Simulation summary

- GaAs, (V_{Ga}–S_{As}) defect complex, charge -2: DFT-r2SCAN (remark: such values missed their lab check, which had only other elements; one k-point can split like atoms by about 0.3 eV) Ga 2p binding-energy shift from the defect-free crystal in the initial-state approximation (average of 3 atoms 3.0 Å from the defect center) -0.06 eV, Ga 2p binding-energy shift from the defect-free crystal in the initial-state approximation (average of 6 atoms 4.1 Å from the defect center) -0.60 eV, Ga 2p binding-energy shift from the defect-free crystal in the initial-state approximation (average of 3 atoms 5.0 Å from the defect center) -0.62 eV
- wurtzite GaN (P63mc), Be on Ga's site next to interstitial H, charge 0: DFT-r2SCAN (remark: such values missed their lab check, which had only other elements) Ga 2p binding-energy shift from the defect-free crystal in the initial-state approximation (average of 3 atoms 3.0 Å from the defect center) 0.07 eV, Ga 2p binding-energy shift from the defect-free crystal in the initial-state approximation (average of 3 atoms 3.1 Å from the defect center) -0.02 eV, Ga 2p binding-energy shift from the defect-free crystal in the initial-state approximation (average of 3 atoms 3.4 Å from the defect center) 0.01 eV